Within ωB97X-D3(BJ), gaseous ClF2 (name: chlorine difluoride) is found to have a Hirshfeld charge of the chlorine atom of 0.30 e, a net charge on each F atom from Hirshfeld population analysis of -0.15 e, an integrated spin density on the Cl atom (Hirshfeld partitioning) of 0.52 and a spin population (Hirshfeld) of each fluorine atom of 0.24.
gaseous ClF4 (name: chlorine tetrafluoride) was studied in ωB97X-D3(BJ), where its Hirshfeld charge of the chlorine atom equals 0.57 e, its net charge on each F atom from Hirshfeld population analysis equals -0.14 e, its integrated spin density on the Cl atom (Hirshfeld partitioning) equals 0.34 and its spin population (Hirshfeld) of each fluorine atom equals 0.17.
Within ωB97X-D3(BJ), gaseous ClF3⁻ (doublet, anion of: chlorine trifluoride) is found to have a Hirshfeld charge of the chlorine atom of 0.09 e, a lowest F Hirshfeld atomic charge of -0.37 e, a Hirshfeld charge of the most positive fluorine atom of -0.36 e, an integrated spin density on the Cl atom (Hirshfeld partitioning) of 0.41, a minimum F atomic spin population (Hirshfeld) of 0.03 and a highest Hirshfeld atomic spin density on any F atom of 0.54.